First-principles data

With GAM, we obtain for monoclinic YSc$_{2}$Rh$_{3}$Ni$_{6}$ intermetallic [C2/m] a volume of 14.6 Å³ per atom.

With r2SCAN, we obtain for cubic RuSn intermetallic [Pm$\bar{3}$m] a volume of 16.5 Å³ per atom.